Calculated properties

According to r²SCAN, an O atom (bonded to 2 In, 1 Ga and 1 Zn at 1.88 to 2.21 Å) in amorphous InGaZnO4 (cooled at 3 K/ps) (defect-free, quenched sample 8) (remark: such values missed their lab check; a learned potential made the glass; the sign means little, as η is near 1) has a ¹⁷O quadrupole coupling C_Q (eQV_zz/h) of 1.73 MHz and a η_Q of 0.99.